Calculated properties

## Sc2GeMoO8 (space group I-4)
r²SCAN results
volume per atom: 10.5 Å^3/atom

## GaAl3P3As (space group Pmm2)
PET-OMAD-S (machine-learned potential) results
volume per atom: 21.0 Å^3/atom

## TaHf2C3 (space group P-3m1)
MS0 results
D(E) averaged from about 0.2 eV below to about 0.2 eV above EF: 0.216 states/eV per atom

## Zn2MgO3 (space group Cmc21)
r²SCAN+D3(BJ) results
remark: doubtful: it includes the strain energy of another functional's geometry
ΔEf: -2.06 eV/atom

## Ag2SrSe2 (space group I4/mmm)
PBEsol results
remark: doubtful
direction-averaged hole mass mh (harmonic mean): 0.820 m_e

## CuRuRhTa (space group F-43m)
HSE06 results
bulk elastic modulus: 250 GPa

## LiNbO3-type ZnGeO3 (space group R3c)
PBEsol results
static k value: 18.9

## layered NbLiO2
PBEsol results
computed smallest valence-to-conduction band gap at the same k-point: 1.667 eV

## KGeP (space group P3m1)
PBEsol results
remark: doubtful: two programs disagree under PBEsol
lowest Γ-point phonon frequency excluding acoustic modes (imaginary reported as negative): 98.20 cm⁻¹

## InClBr2 (space group P1)
PET-MAD-S 1.6+D3(BJ) (machine-learned potential) results
lowest Γ-point phonon frequency excluding acoustic modes (imaginary reported as negative): 59.45 cm⁻¹

## BiIrTi (space group F-43m), cell parameters taken from TiCoBi
TPSSh results
computed smallest valence-to-conduction band gap at the same k-point: 2.330 eV

## CuAu-ordered CuGaS2 (space group P-4m2)
M11 results
computed band gap: 6.69 eV
experiment: CuGaS2 (chalcopyrite, I-42d): band gap = 2.5 eV (298 K, direct)

## MnMgO2 (space group P4/mmm)
LDA results
remark: not the ground state
net magnetization: 1.03 μB/atom

## Ge6SiC (space group P3m1)
r²SCAN results
remark: without LO-TO splitting
maximum zone-center phonon frequency (no LO-TO splitting): 645 cm⁻¹

## Zr4InScN6 (space group C2/m)
r²SCAN results
D(E) averaged from about 0.4 eV below to about 0.4 eV above EF: 0.225 states/eV per atom
highest zone-center phonon frequency of the computed cell: 579.9 cm⁻¹
mixing energy relative to ScZr2N3 and InZr2N3 in the P-3m1 structure: 20.73 meV atom⁻¹

## PtSnGe (space group F-43m)
PET-OMAD-S (machine-learned potential) results
lowest Γ-point phonon frequency excluding acoustic modes (imaginary reported as negative): 130.4 cm⁻¹

## Al6NbTi (space group Cmmm)
LAK results
ΔEf: -0.46 eV/atom

## Cs3PS3 (space group R3m), +1.5% uniaxial strain along [1-100]
r²SCAN results
E_strain: 0.334 meV atom⁻¹
uniaxial stress σ (positive in tension): 0.198 GPa

## Zr3Te (space group Pm-3m)
PBEsol results
remark: doubtful: the cell is unstable against strain in DFT
elastic stiffness constant C11: 96.13 GPa
elastic stiffness constant C12: 120.5 GPa
elastic stiffness constant C44: 66.00 GPa

## ordered Sc0.2Ga0.8N (space group I-4m2)
r²SCAN results
direction-averaged hole mass mh (harmonic mean): 0.741 m_e

## Co2YP2 (space group I4/mmm), -1.6% biaxial strain parallel to (100)
r²SCAN results
volume per atom: 13.4 Å^3/atom

## Co2BaC2 (space group I4/mmm)
PET-OMat-S (machine-learned potential) results
ΔEf: -0.02 eV/atom

## RhCu2Zn4 (space group I4/mmm)
AM05 results
remark: doubtful: it includes the strain energy of another functional's geometry
ΔEf: -0.13 eV/atom

## NiPdLa2Sb2 (space group P-6m2)
HISS+SOC results
D(E) averaged from about 0.2 eV below to about 0.2 eV above EF: 0.287 states/eV per atom

## Zr2CN (space group P4mm)
vdW-DF-cx results
D(E) averaged from about 0.4 eV below to about 0.4 eV above EF: 0.263 states/eV per atom

## Ge3C (space group Imm2)
HSE06 results
D(E) averaged from about 0.2 eV below to about 0.2 eV above EF: 0.108 states/eV per atom

## Ca2AuP (space group Fm-3m)
PBEsol results
remark: doubtful: the gap is so narrow that the bands may be inverted
conduction-band effective mass: 0.14 m_e

## SnTiHf2Se8 (space group C2/m)
PET-OMAD-S (machine-learned potential) results
remark: doubtful: it includes the strain energy of another functional's geometry
mixing energy relative to HfSnSe4 and HfTiSe4 in the P-3m1 structure: 18.19 meV atom⁻¹

## Ti3Mo3C4N2 (space group P4mm)
PBEsol results
D(E) averaged from about 0.4 eV below to about 0.4 eV above EF: 0.471 states/eV per atom
G_VRH: 189.9 GPa
Young's modulus (Voigt–Reuss–Hill average): 475.3 GPa
elastic stiffness constant C11: 568.6 GPa
elastic stiffness constant C12: 265.3 GPa
elastic stiffness constant C13: 129.4 GPa

## TaLaSr2O6 (space group C2/m)
PBEsol results
conduction-band effective mass: 0.76 m_e

## La2AgAuIn2Ga4 (space group C2)
LDA+SOC results
computed band gap: 0.00 eV

## MgPd5 (space group P-62m)
TM results
D(E) averaged from about 0.2 eV below to about 0.2 eV above EF: 1.263 states/eV per atom